SrSnS2 (P21/m) was studied in PET-OMat-S (machine-learned potential), where its volume equals 27.0 Å³/atom.

Within HSE06, Sr2CdBi2 (Cmc21) is found to have a volume of 35.8 Å³/atom.

monoclinic PdGeS4 (P2/m) was studied in HSE06+D3, where its volume equals 19.2 Å³/atom.

orthorhombic Mn2MoWPt2Ni2 (Fmmm) was studied in PET-OMat-S (machine-learned potential), where its volume equals 13.4 Å³/atom.

cubic Li4Y3LuPt4Ge4 (P-43m) was studied in HSE06, where its volume equals 16.9 Å³/atom.

Within r²SCAN+rVV10, orthorhombic Mo2VReTe8 (Imm2) is found to have a volume of 25.6 Å³/atom.

Within r2SCAN, monoclinic Au2Ag3Zn6 (C2/m) is found to have a volume of 16.5 Å³/atom.

Within HSE06, monoclinic Na2ZnPH (P21/m) is found to have a volume of 17.2 Å³/atom.